| compound | symmetry | case | lab value | theory | calculated E_g [eV] |
|---|---|---|---|---|---|
| MgCdCl4 | - | sheet, on the lattice of MgZnCl4 | - | hybrid DFT (HSE06) | 5.91 |
| NaI | I4₁/amd, no. 141 | - | NaI (phase not stated): band gap = 5.9 eV (Tl-activated, approximate) | GW (G0W0@PBE) | 4.55 |
| Sr2HfPbO6 | Pmm2 | - | - | DFT (PBEsol) | 0.92 |
| HfCoNiSi₂ | F222, no. 22 | F222-ordered | - | DFT (PBEsol) | 0.00 |